monoclinic ordered Ga0.125Al0.875N (Cm), niobium substituting for gallium, atomically ordered alloy by DD-RSH-CAM => spectral width of the emission at T = 300 K (h⁺ capture, initial q = +1) 0.66 eV
ferroelectric lithium niobate, interstitial potassium by hybrid DFT (HSE06) (remark: a lower state may be missing; the guest may have taken a host atom's site; this method missed its lab check on levels) => spectral width of the emission at T = 300 K (h⁺ capture, initial q = 0) 0.42 eV
orthorhombic ordered Mg0.5Zn0.5O (Pmc21), potassium substituting for zinc, atomically ordered alloy by DD-RSH-CAM (remark: this method missed its lab check on levels) => emission FWHM at 300 K for electron capture in charge state 0 0.69 eV
zinc-blende ZnS (F-43m), Ag on Zn's site by hybrid DFT (HSE06) (remark: a charge may not be stable; a lower state may be missing) => emission FWHM at 300 K for electron capture in charge state 0 0.28 eV
cubic ordered In0.75Al0.25As (P-43m), rhodium substituting for indium, atomically ordered alloy by hybrid DFT (HSE06) => emission FWHM at 300 K for electron capture in charge state +1 0.24 eV
cubic ordered Ga0.75Al0.25P (P-43m), bismuth substituting for aluminum, atomically ordered alloy by hybrid DFT (HSE06) => spectral width of the emission at T = 300 K (h⁺ capture, initial q = 0) 0.21 eV
tetragonal ordered Mg0.5Zn0.5Se (P-4m2), interstitial molybdenum, atomically ordered alloy by DD-RSH-CAM (remark: a lower state may be missing; this method missed its lab check on levels) => spectral width of the emission at T = 300 K (h⁺ capture, initial q = +1) 0.32 eV
cubic ordered In0.25Al0.75As (P-43m), germanium substituting for indium, atomically ordered alloy by hybrid DFT (HSE06) (remark: not converged with the cell's size; a lower state may be missing; a charge may not be stable; this method missed its lab check on levels) => spectral width of the emission at T = 300 K (h⁺ capture, initial q = 0) 0.24 eV
greenockite (cadmium sulfide), vanadium substituting for cadmium by hybrid DFT (HSE06) (remark: this method missed its lab check on levels) => spectral width of the emission at T = 300 K (h⁺ capture, initial q = 0) 0.41 eV
Mg3CdTe4 (P-43m), Si on Mg's site, an ordered alloy by DD-RSH-CAM (remark: a charge may not be stable) => emission FWHM at 300 K for electron capture in charge state +2 0.38 eV
orthorhombic Si2CN4 (silicon carbodiimide nitride) (Aea2), antimony substituting for carbon by hybrid DFT (HSE06) (remark: this method missed its lab check on levels) => emission FWHM at 300 K for electron capture in charge state 0 0.61 eV
rhombohedral yttrium oxyfluoride, iron substituting for yttrium by DD-RSH-CAM (remark: this method missed its lab check on levels) => spectral width of the emission at T = 300 K (h⁺ capture, initial q = -1) 0.83 eV
zinc-blende GaSb (F-43m), interstitial Mn by hybrid DFT (HSE06) (remark: an unsure finite-size correction; a lower state may be missing; this method missed its lab check on levels) => spectral width of the emission at T = 300 K (h⁺ capture, initial q = +1) 0.23 eV
ordered Hf0.5Zr0.5O2 (P21), platinum substituting for hafnium, atomically ordered alloy by hybrid DFT (HSE06) (remark: a charge may not be stable) => spectral width of the emission at T = 300 K (h⁺ capture, initial q = -1) 0.77 eV
cubic ordered Mg0.125Zn0.875Se (F-43m), bismuth substituting for magnesium, atomically ordered alloy by hybrid DFT (HSE06) => spectral width of the emission at T = 300 K (h⁺ capture, initial q = 0) 0.43 eV
tetragonal ordered AlSb0.5As0.5 (P-4m2), rhodium substituting for aluminum, atomically ordered alloy by hybrid DFT (HSE06) => spectral width of the emission at T = 300 K (h⁺ capture, initial q = -1) 0.25 eV